[r²SCAN] LiMgIn₂ (space group P4/mmm, No. 123): visible light transmittance of a film 10 nm thick = 27 %, polarization contrast in reflectance at 250 nm = 5 points